{"formula": "trigonal CsF₆NaPu", "sg": "#163", "xc": "r²SCAN", "separation of the two highest valence bands in the VBM spin channel [eV]": 0.00, "ΔE to VB top of opposite spin [eV]": 2.66}
{"formula": "cubic EuF₆Fr₂Na", "sg": "#225", "xc": "r²SCAN", "separation of the two highest valence bands in the VBM spin channel [eV]": 0.00, "ΔE to VB top of opposite spin [eV]": 1.72}
{"formula": "orthorhombic AlCoCu₂O₇Sr₂", "sg": "#46", "xc": "r²SCAN+U", "separation of the two highest valence bands in the VBM spin channel [eV]": 0.02}
{"formula": "rhombohedral C₂FeO₆Rb", "sg": "#148", "xc": "r²SCAN+U", "separation of the two highest valence bands in the VBM spin channel [eV]": 0.05}
{"formula": "tetragonal InLa₂O₂", "sg": "#139", "xc": "r²SCAN", "separation of the two highest valence bands in the VBM spin channel [eV]": 0.28}
{"formula": "monoclinic F₇MoRb₃", "sg": "#8", "xc": "r²SCAN+U", "separation of the two highest valence bands in the VBM spin channel [eV]": 0.00, "ΔE to VB top of opposite spin [eV]": 1.81}
{"formula": "tetragonal Ag₃IrO₄", "sg": "#91", "xc": "r²SCAN", "separation of the two highest valence bands in the VBM spin channel [eV]": 0.00}
{"formula": "rhombohedral Pu₃S₈TiTl₃", "sg": "#166", "xc": "r²SCAN+rVV10", "separation of the two highest valence bands in the VBM spin channel [eV]": 0.01}